Calculated properties

O⁻ production by DEA to gas-phase WO2Br with WOBr as the neutral fragment was studied in ωB97M-V//ωB97X-D3(BJ) (remark: not checked against measurements), where its 0 K thermochemical limit for the reaction equals 5.51 eV.